HSE gives MnP-type WP [Pnma] (r2SCAN structure, axes b < a < c) an average carrier speed at the Fermi level of 5.55 ×10⁵ m/s.